Calculated properties

With r²SCAN, we obtain for an O atom (bonded to 2 Ga and 2 Zn at 1.85 to 2.23 Å) in InGaZnO₄ (amorphous, low density, 5.24 g/cm³) (sample 7, generated by quenching, no defect introduced) (remark: such values missed their lab check; a learned potential made the glass) a C_Q(¹⁷O) of 3.05 MHz and an asymmetry parameter of the nuclear quadrupole interaction of 0.78.